Computed values

| Crystal | Space group | Functional | Theoretical band gap [eV] |
|---|---|---|---|
| copper aluminate (CuAl2O4) | I4_1/amd | r2SCAN | 0.48 |
| ZnCr2F12 | P-1 | r2SCAN+U+rVV10 | 0.82 |
| ScAlCO | R-3m | r2SCAN | 0.62 |
| TlPbPSe4 | Pna2_1 | r2SCAN+rVV10 | 1.41 |
| double perovskite Cs2NaBiF6 | - | r2SCAN | 5.56 |
| SrBiF6 (strontium bismuth fluoride) | R-3m | r2SCAN+rVV10 | 0.00 |
| Ba2MoO4 | Immm | r2SCAN+U | 0.00 |
| Al3CrS6 (aluminum chromium sulfide) | R3 | r2SCAN | 2.26 |
| intermetallic CaZn5 | P6/mmm | r2SCAN | 0.00 |
| BaMnF6 | R-3m | r2SCAN+U | 3.68 |
| Hf7TiO16 (hafnium titanium oxide) | P-1 | r2SCAN | 3.30 |
| double perovskite barium ytterbium niobate | - | r2SCAN | 0.89 |